HSE06 on r2SCAN+rVV10 geometries gives brookite TiO2 with 1 Al for Ti and 1 Cl for O in 16 formula units (lowest arrangement found, stress-free) (remark: the same calculation in r2SCAN+rVV10 missed its lab check; the rutile cell can't hold a distortion that may lower it; these methods wrongly put other TiO2 phases below rutile; the brookite cell's phonons weren't tested) a total energy with respect to the rutile phase of -28.6 meV per formula unit.